Simulation summary

ZnCdGeSe4 (space group I-4) by r²SCAN+D3(BJ)-ATM (remark: doubtful: it includes the strain energy of another functional's geometry) → energy of mixing from Cd2GeSe4 and Zn2GeSe4 in the I-42m structure 1.196 meV/atom